Formula & Space group & Theory & Result \\
\hline
Ag3Bi3SnSe8 & R-3m & r2SCAN+rVV10 & optical absorption per unit volume of a small spherical particle in water between 400 and 700 nm 6.0 μm²/μm³; optical absorption per unit volume of a small spherical particle in water between 700 and 1350 nm 1.1 μm²/μm³ \\
MnB$_{12}$H$_{12}$ & C2/m & r2SCAN+rVV10 & nearest-neighbour bond length d(B–H) 1.18 Å; nearest-neighbour bond length d(Mn–H) 1.98 Å \\
ordered Mg$_{0.5}$Cd$_{0.5}$Te & Amm2 & HSE06 & calculated smallest direct band-gap energy E$_g$,dir 2.23 eV; calculated band gap with SOC 1.98 eV; calculated smallest same-k valence-to-conduction gap with SOC 1.98 eV \\
intermetallic YPdAl$_3$ & P2$_1$/m & r2SCAN & mean Y Bader volume 17.1 Å³; mean Pd Bader volume 31.2 Å³; mean Al Bader volume 15.0 Å³ \\
magnesium vanadium bromide MgVBr$_4$ & P2/m & r2SCAN+U+rVV10 & AFM ordering temperature (T$_N$) 12 K; T$_{ord}$ (mean field) 33 K; θ$_{CW}$ -38 K; magnon band width 5.7 meV; largest spin-wave velocity 3.2 km/s; slowest spin-wave velocity v$_{sw}$ 0.83 km/s \\
sodium indium tin bromide NaInSn$_2$Br$_8$ & P2/m & HSE06 & calculated energy gap 2.14 eV \\
intermetallic Mg$_6$GaSn & Amm2 & r2SCAN & unscreened plasma frequency 6.24 eV; RMS Fermi velocity 9.70 ×10⁵ m/s; ρ$_0$ × λ 13.1 ×10⁻¹⁶ Ω m²; min. plasma freq. 5.62 eV; ħω_p (max) 6.85 eV; figure of merit ρλ along the optimal transport axis 11.2 ×10⁻¹⁶ Ω m² \\
CdSeO$_3$·H$_2$O & Pnma & r2SCAN+rVV10 & mean Cd Bader volume 14.4 Å³; mean H Bader volume 1.8 Å³; mean Se Bader volume 16.0 Å³; mean O Bader volume 15.1 Å³ \\
titanium nickel phosphide Ti$_3$Ni$_7$P$_4$ & C2/m & r2SCAN & interband contribution to ε$_2$ at 3 eV 16; interband contribution to ε$_2$ at 5 eV 7.6 \\
MgGeF$_4$ & C2 & r2SCAN+rVV10 & ratio of bulk to shear moduli (K/G) 1.91; v$_l$ 3.70 km/s; transverse wave speed c$_T$ 2.06 km/s; average sound velocity 2.29 km/s; Θ$_D$ 285 K; minimum lattice thermal conductivity 0.76 W m⁻¹ K⁻¹ \\
intermetallic Ba$_3$Cu$_2$Ga$_3$ & C2/m & r2SCAN & shear modulus μ 16.1 GPa; Young's modulus 41.4 GPa; Poisson's ratio (μ) 0.29; density ρ 5.44 g cm⁻³; K 31.8 GPa; A$_U$ 1.4 \\
Cr6FeRh5 & Immm & r2SCAN & g(E$_F$) 0.94 per eV per atom \\